clean Cu(111), surface Cu atom (bonded to 9 Cu, and to Cl of the adsorbate; level with the adsorbate-free surface's top heavy atom; one of 6 alike) beside reacted SO2Cl2 (split into O2S (on Cu) and 2 × Cl (on Cu)), 1.14 nm⁻² coverage by r²SCAN+rVV10 (remark: other products may be lower) => minimum Cu–Cu bond length 2.50 Å, largest bonded Cu–Cu distance 2.60 Å, surface–adsorbate Cu–Cl bond length 2.39 Å